First-principles data

Compound; Symmetry; System; Method; Remark; Result
Ir(111) (clean); -; "band of the bend of CH bonded to two C and Pt (mixed with the C-C stretch of CH bonded to two C and Pt; the highest in wavenumber of 4 such; one mode per cell) at the reacting site after the step Pt(MeCp)Me3 → C9H15Pt* + H* (Pt(MeCp)Me3 dissociates at a C-H bond of the ring's methyl), 1.0 nm² per periodic cell"; rev-vdW-DF2; "such values missed their lab check in r2SCAN+rVV10; the product may have lower forms"; harmonic vibrational wavenumber ν̃ 1318 cm^-1
α-cristobalite SiO2(101) surface with 4.9 single silanol groups per nm²; -; "band of the bend of OH bonded to Si (mixed with the Si-O stretch of OH bonded to Si; motion of the slab's own bonds; the 3rd highest in wavenumber of 3 such; one mode per cell) at the reacting site before the step B-O-H* + HfCl4 → B-O-HfCl3* + HCl (earlier: BCl3 binds at O-H and loses Cl as HCl, then H2O replaces the grafted group's Cl with OH, releasing HCl (twice)), 1.6 nm² per periodic cell"; r²SCAN+rVV10; such values missed their lab check in r2SCAN+rVV10; harmonic vibrational wavenumber ν̃ 884 cm^-1
β-Si3N4(0001) with 6.0 NH2/nm² and 6.0 NH/nm²; -; "band of the scissor of NH2 bonded to Hf and N (mixed with the scissor of NH2 bonded to Hf and Si; one mode per cell) at the reacting site after the step N-HfCl3* + N2H4 → N-HfCl2(NHNH2)* + HCl (earlier: HfCl4 binds at N-H and loses Cl as HCl), 1.5 nm² per periodic cell"; GGA-PBEsol; "such values missed their lab check in r2SCAN+rVV10; the product may have lower forms"; harmonic vibrational wavenumber ν̃ 1549 cm^-1
H–Si(100)(2×1) with one Si–H bond per dimer atom; -; "band of the bend of CH bonded to two C and Si (mixed with the bend of CH bonded to two C; C-C stretch of CH bonded to two C; the 3rd highest in wavenumber of 3 such; one mode per cell) at the reacting site after the step Si-H* + CoCp2 → Si-C5H5* + CoH(C5H5), 1.2 nm² per periodic cell"; rev-vdW-DF2; the product may have lower forms; harmonic vibrational wavenumber ν̃ 927 cm^-1
wurtzite gallium(III) nitride; P6_3mc; substitutional Li on the Ga site next to substitutional Si on the Ga site, charge 0, Cs symmetry, local vibrational mode: the 8th highest of 11, mostly of atoms other than the defect's Si and Li, in a phonon gap; r²SCAN; its lab check passed, but had no case like this; "ω_harm 402 cm^-1; mode wavenumber in the harmonic approximation (one N 2.29 Å from the defect's Li labelled as ¹⁵N rather than ¹⁴N) 393 cm^-1"
Ge(100)-(2×1), with one SH and one H on each dimer, and every SH on the same side of the row; -; band of the S-H stretch of SH bonded to Ge and Hf (one mode per cell) at the reacting site after the step S-H* + HfCl4 → S-HfCl3* + HCl, 1.3 nm² cell; GGA-PBEsol; the product may have lower forms; harmonic vibrational wavenumber ν̃ 2557 cm^-1
hydroxylated α-Al2O3(0001), with 15.3 bridging OH per nm²; -; "band of the bend of OH bonded to two Al (the highest in wavenumber of 3 such; 3 modes per cell) at the reacting site before the step O-H* + Si(nPr)Cl3 → O-Si(nPr)Cl2* + HCl, 1.4 nm² cell"; r²SCAN+rVV10; such values missed their lab check in r2SCAN+rVV10; "intensity-weighted mean harmonic frequency 923 cm^-1; harmonic freq. (deuterated, H → D) 692 cm^-1"
alpha-quartz germania; -; substitutional Si on the Ge site next to substitutional Si on the Ge site, charge 0, C1 symmetry, local vibrational mode: the 11th highest of 16, in a phonon gap; r²SCAN; "its lab check passed, but had no case like this; may lie within the host's longitudinal optical band"; ω_harm 629 cm^-1
4H-silicon carbide; P6_3mc; substitutional Mg on the Si site next to a C self-interstitial, 4H polytype, charge -1, Cs symmetry, local vibrational mode: the only one, mainly a stretch of C-C; r²SCAN; -; "ω_harm 1832 cm^-1; ω_harm (¹²C → ¹³C at the defect's C) 1797 cm^-1; ω_harm (¹²C → ¹³C at one C 1.28 Å from defect C) 1797 cm^-1"
a-InGaZnO4 terminated by OH at an areal density of 6.9 nm⁻²; -; band of the Si-O stretch of O bonded to Ga and Si (one mode per cell) at the reacting site after the step O-H* + Si(OEt)4 → O-Si(OEt)3* + EtOH, 1.2 nm² per periodic cell; r²SCAN+rVV10; "such values missed their lab check in r2SCAN+rVV10; one small patch, and a learned potential made the glass; the product may have lower forms"; "harmonic vibrational wavenumber ν̃ 1037 cm^-1; harmonic freq. (deuterated, H → D) 1021 cm^-1"
Al(111) (clean); -; "band of the symmetric Al-Mo stretch of Mo bonded to four Al and four Cl (mixed with the motion of the slab's own bonds; Al-Cl stretch of Cl bonded to Al and Mo; one mode per cell) at the reacting site before the step MoCl4* → MoCl3* + Cl* (earlier: MoCl5 dissociates at its bond to Cl), 1.1 nm² per periodic cell"; rev-vdW-DF2; such values missed their lab check in r2SCAN+rVV10; harmonic vibrational wavenumber ν̃ 331 cm^-1
Ru(0001), with a quarter layer of O in hcp hollows (2×2); -; band of the umbrella of CH3 bonded to Pt (2 modes per cell) at the reacting site after the step Pt(MeCp)Me3 → Pt(MeCp)Me2* + Me*, 1.0 nm² cell; GGA-PBEsol; "such values missed their lab check in r2SCAN+rVV10; the product may have lower forms"; intensity-weighted mean harmonic frequency 1182 cm^-1
hexagonal lanthana; -; substitutional Al on the La site next to substitutional Si on the La site, charge -1, C1 symmetry, local vibrational mode: the highest of 7, mainly a stretch of O-Al; HSE06 at r²SCAN's lattice; "its lab check passed, but had no case like this; the structure may be metastable in r2SCAN"; ω_harm 723 cm^-1
bixbyite scandia; -; missing O atom next to the H interstitial, charge +1, C1 symmetry, local vibrational mode: the 2nd highest of 3; RPBE at r²SCAN's lattice; the H fills the vacancy; ω_harm 947 cm^-1
hydroxylated monoclinic HfO2(-111) with terminal and bridging OH densities of 2.3 and 2.3 nm⁻² respectively; -; band of the O-H stretch of weakly hydrogen-bonded OH bonded to Al and Hf (one mode per cell) at the reacting site after the step O-H* + AlEt3 → O-AlEt2* + C2H6, 1.3 nm² per periodic cell; r²SCAN+rVV10; "such values missed their lab check in r2SCAN+rVV10; the product may have lower forms"; "harmonic vibrational wavenumber ν̃ 3714 cm^-1; harmonic freq. (deuterated, H → D) 2702 cm^-1"
Mo(110) (clean); -; "band of the symmetric stretch of H bonded to B and Mo (mixed with the antisymmetric Mo-B stretch of B bonded to four Mo; antisymmetric stretch of H bonded to B and Mo; the 3rd highest in wavenumber of 3 such; one mode per cell) at the reacting site after the step BH3 → BH2* + H*, 1.1 nm² per periodic cell"; rev-vdW-DF2; "such values missed their lab check in r2SCAN+rVV10; the product may have lower forms"; harmonic vibrational wavenumber ν̃ 648 cm^-1
AlN(10-10) with OH and H coadsorbed one per site on all first-layer Al and N atoms respectively; -; "band of the C-H stretch of CH3 bonded to N (mixed with the antisymmetric C-H stretch of CH3 bonded to N; the 2nd highest in wavenumber of 3 such; one mode per cell) at the reacting site after the step O-H* + Hf(NMe2)4 → O-Hf(NMe2)3* + HNMe2, 0.9 nm² per periodic cell"; rev-vdW-DF2; the product may have lower forms; harmonic vibrational wavenumber ν̃ 2869 cm^-1
bare InP(110); -; band of the umbrella of CH3 bonded to Si (3 modes per cell) at the reacting site after the step SiMe3(NMe2) → SiMe3* + NMe2*, 1.5 nm² cell; GGA-PBEsol; the product may have lower forms; intensity-weighted mean harmonic frequency 1178 cm^-1
bare Rh(111); -; "band of the bend of CH bonded to two C and Co (mixed with the skeletal bend at CH bonded to two C and Co; the 6th highest in wavenumber of 6 such; 5 modes per cell) at the reacting site after the step CoCp(CO)2 → Co(C5H5)(CO)* + CO*, 1.0 nm² cell"; r²SCAN+rVV10; "such values missed their lab check in r2SCAN+rVV10; the product may have lower forms"; "intensity-weighted mean harmonic frequency 847 cm^-1; harmonic freq. (deuterated, H → D) 672 cm^-1"
cubic boron arsenide; -; substitutional C on the As site next to substitutional Si on the B site, charge 0, C3v symmetry, local vibrational mode: the highest of 9; RPBE at r²SCAN's lattice; -; harmonic vibrational frequency (64-site supercell, single k-point) 756 cm^-1